- SnC2O6 in C222, No. 21, under 2.5 GPa: LDA V/N 10 Å³/atom
- Hf2WVO8 in Cmmm, No. 65: PBEsol electronic density of states near the Fermi level (within about 0.4 eV) 0.469 states/eV per atom, spin polarization near E_F 66.18 %, largest local spin magnetic moment μ_spin 1.960 μB